Q: What does SCAN0 give for monoclinic SnGeO2 (space group #4) (remark: doubtful: it includes the strain energy of another functional's geometry)?
A: The ΔH_mix relative to SnO (P213) and GeO (P213) is -8.732 meV/atom.